compound & system & theory & remark & electron affinity (EA) [eV] \\
\hline
GaInSe$_3$ & isolated sheet, uniaxial strain ε$_{yy}$ = +2%, y in-plane and ⊥ shortest lattice vector & PBE & doubtful & 5.85 \\